Within r²SCAN with a full core hole, an O atom (of a hydroxyl; neighbours Ga at 2.04 Å (which has 5 O), In at 2.26 Å (5 O), In at 2.42 Å (6 O); H at 0.976 Å; 0.98 Å from the defect) at interstitial H (charge +1; as a hydroxyl; nearest metals Ga at 2.5 Å, In at 2.8 Å, In at 2.9 Å, In at 3.0 Å and In at 3.0 Å) in low-density a-InGaZnO4 model with ρ = 4.75 g·cm⁻³ (spectrum broadened by 1 eV, photon energies calibrated using the experimental ZnO peak) (remark: such values missed their lab check; a learned potential made the glass; includes a lasting rearrangement of the glass) is found to have an O K-edge onset energy (σ = 0.25 Mb) of 533.66 eV, a centroid energy of the O K-edge absorption spectrum between 528 and 548 eV of 539.49 eV, an E_peak (O K-edge XAS, peak 1 of 2) of 536.8 eV and an O K-edge XAS peak position (peak 2 of 2) of 545.1 eV.